With r2SCAN+rVV10 with HSE06 band edges, we obtain for an YPt2 (110) contact on RbPrSe2 (10-14) (remark: this method failed a lab check: a barrier's change between two metals on one substrate; 4f levels left out) a Schottky barrier Φn of 0.64 eV and a Schottky barrier Φp of 1.87 eV.
Calculations on an Y3GaO6 (110)/InGaN2 (110) [wurtzite (10-10)] stack with r2SCAN+rVV10 with HSE06 band edges yield a VBM of the film relative to the substrate of -1.55 eV and a CBM of the film relative to the substrate of 2.29 eV.
With HSE06, we obtain for Zn in place of Ga at the interface of Ag(110) on GaAs(110) (2.2×10¹⁴ per cm²) (remark: an idealized interface; the same calculation in r2SCAN failed its lab check on Si and Ge) a relative energy (Ga site in bulk-like GaAs vs. main interface site) of 0.84 eV, an E(Ga site, 2nd GaAs atomic layer) − E(main interface site) of 0.26 eV and an energy on the Ga site in the first atomic layer of GaAs relative to the main interface site of 0.00 eV.
With r2SCAN+rVV10, we obtain for aluminum nitride (10-10) on top of zinc tungstate (010) a separation work of 2.12 J m-2, a smallest cross-interface atomic separation of 1.83 Å and a potential step due to the interface dipole of 0.47 eV.
Calculations on Te incorporated on Ge or Si sites at the boundary between the Ge layer and the underlying Si(001) (2D concentration of 1.69×10¹⁴ atoms per cm²) with r2SCAN yield an energy of segregation from the silicon interior to the interface of 0.01 eV, an energy of segregation from the germanium interior to the interface of -0.12 eV and a partitioning energy (bulk Ge minus bulk Si) of 0.13 eV.
With r2SCAN+rVV10, we obtain for tetragonal yttrium disilicide (001) on top of silver zinc tin sulfide (001) a smallest cross-interface atomic separation of 2.47 Å and a potential step due to the interface dipole of -0.33 eV.
With r2SCAN+rVV10, we obtain for Tl(0001) on CaF2(110) (fluorite structure) a separation between the metal and substrate slabs of 2.95 Å.
Calculations on pentatitanium trisilicide (10-10) on top of cubic germanium telluride (110) with r2SCAN+rVV10 yield a smallest cross-interface atomic separation of 2.36 Å and a potential step due to the interface dipole of -0.93 eV.
With r2SCAN+rVV10 with HSE06 band edges, we obtain for a hexagonal boron nitride (0001)/InGaAs2 (100) [zincblende (110)] stack a VBM of the film relative to the substrate of -1.73 eV and a CBM of the film relative to the substrate of 3.23 eV.
With r2SCAN with HSE06 band edges, we obtain for cadmium telluride (001) with a V3Ge overlayer (remark: this method failed its lab check) a Schottky barrier Φn of 0.59 eV and a Schottky barrier Φp of 0.65 eV.
With r2SCAN, we obtain for Sb3Co/a-HfO2 (remark: a learned potential made the glass) a work function Φ of the detached electrode of 4.479 eV and an unrelaxed W_sep of 0.267 J m-2.
With HSE06+SOC, we obtain for the MgSSe (Se fraction 0.6875)/Hg0.4375Zn0.5625Se0.8125Te0.1875 interface (substrate: InP(001)) a CBM of the second layer relative to the first layer of -1.453 eV, a VBM of the first layer relative to the second layer of -1.356 eV, a calculated band gap of the first layer of 3.653 eV and a calculated band gap of the second layer of 0.844 eV.
With r2SCAN with HSE06 band edges, we obtain for CuGa2 on GaSb(110) (remark: this method failed its lab check) a Schottky barrier Φn of 0.44 eV and a Schottky barrier Φp of 0.10 eV.
Calculations on P substituting for Si at the SiO2/4H-SiC(0001) interface (2D concentration of 1.74×10¹⁴ atoms per cm²) with r2SCAN (remark: energies inside the oxide are probably several eV too high; an idealized interface; this method failed its lab check) yield an E(X_Si, interior of 4H-SiC) − E(X, main interface site) of 0.09 eV, an E(Si site, 5th atomic layer of 4H-SiC) − E(main interface site) of 0.05 eV, a relative energy of the substitutional impurity on the Si site in the third atomic layer of 4H-SiC, referenced to the main interface site of 0.00 eV, a substitutional site energy at Si in the 4H-SiC atomic layer nearest the interface, measured from the main interface site of 0.64 eV and a relative energy (Si site in bulk-like SiO2 vs. main interface site) of 2.74 eV.
With HSE06, we obtain for I-42d AgAlSe2(103) on I-42d CuInSe2(103), fit 2 (remark: not checked against measurements) a VBM of the film relative to the substrate of -0.66 eV and a CBM of the film relative to the substrate of 0.91 eV.
Calculations on magnesium germanium phosphide (001) on top of calcium zirconate (010) with r2SCAN+rVV10 yield a separation work of 1.30 J m-2, a smallest cross-interface atomic separation of 1.75 Å and a potential step due to the interface dipole of 3.09 eV.
With r2SCAN+rVV10 with HSE06 band edges, we obtain for a zinc tin phosphide (100)/Bi2TeO6 (010) stack a VBM of the film relative to the substrate of 2.42 eV and a CBM of the film relative to the substrate of 1.17 eV.
With r2SCAN+rVV10, we obtain for iridium monosilicide (011) on top of germanium monosulfide (100) (remark: this method failed a lab check: work of separation) a separation work of 1.14 J m-2.
Calculations on Al3Ga/a-SiO2 with r2SCAN (remark: a learned potential made the glass) yield an EWF of 3.907 eV, a work function Φ of the detached electrode of 4.151 eV and an unrelaxed W_sep of 0.830 J m-2.
Calculations on C2/c ZnSiO3(110) on P-3m1 HfS2(0001) with r2SCAN+rVV10 with HSE06 band edges yield a VBM of the film relative to the substrate of -2.28 eV and a CBM of the film relative to the substrate of 1.43 eV.
With HSE06, we obtain for Zn in place of Ga at the interface of Pt(311) on GaN(10-10) (2.02×10¹⁴ per cm²) (remark: this method puts another site lower; an idealized interface; the same calculation in r2SCAN failed its lab check on Si and Ge) a relative energy (Ga site in bulk-like GaN vs. main interface site) of 1.60 eV, an E(Ga site, GaN atomic layer 3) − E(main interface site) of 0.87 eV and an energy on the Ga site in the first atomic layer of GaN relative to the main interface site of -0.06 eV.
Calculations on monolayer WSSe stacked on monolayer hafnium disulfide with r2SCAN+rVV10 with HSE06 band edges (remark: this method failed a lab check: barrier for holes) yield a VBM of the bottom layer relative to the top layer of -1.624 eV.
With r2SCAN+rVV10 with HSE06 band edges, we obtain for copper (111) on top of hafnium oxide (001) (tetragonal zirconia structure) a Schottky barrier Φn of 1.75 eV.
With r2SCAN+rVV10 with HSE06 band edges, we obtain for monolayer bismuth oxyiodide stacked on monolayer WSi2N4 a CBM of the top layer relative to the bottom layer of -1.827 eV.
With r2SCAN+rVV10, we obtain for Pm-3n Cr3Si(111) on P42/mnm MoO2(101) a separation work of 3.74 J m-2 and a smallest cross-interface atomic separation of 1.74 Å.
Calculations on crystalline Mo3ScN4/a-HfO2, with 2 interfacial O atoms per nm² with r2SCAN (remark: a learned potential made the glass; this method failed its lab check) yield an EWF of 4.432 eV.
With r2SCAN+rVV10, we obtain for C2/m Al2O3(100) on I-42d ZnGeAs2(100) a separation work of 0.35 J m-2, a smallest cross-interface atomic separation of 2.25 Å and a potential step due to the interface dipole of -0.59 eV.
Calculations on Pm (0001) on top of calcium fluoride (111) with r2SCAN+rVV10 (remark: this method failed a lab check: work of separation) yield a separation work of 0.80 J m-2.
Calculations on gallium arsenide (001) with a HfW2 overlayer with r2SCAN with HSE06 band edges (remark: this method failed its lab check) yield a Schottky barrier Φn of 0.61 eV and a Schottky barrier Φp of 0.62 eV.
With r2SCAN, we obtain for Ga3Mo on amorphous ZrO2 (remark: a learned potential made the glass; this method failed a lab check: effective work function on HfO₂) an EWF of 3.968 eV.
Calculations on hexagonal cobalt (0001) on top of AlInAs2 (100) [zincblende (110)] with r2SCAN+rVV10 (remark: this method failed a lab check: work of separation) yield a separation work of 2.07 J m-2.
Calculations on an aluminum phosphide (110)/copper(I) bromide (110) stack with HSE06 (remark: not checked against measurements) yield a VBM of the film relative to the substrate of -0.26 eV and a CBM of the film relative to the substrate of -0.18 eV.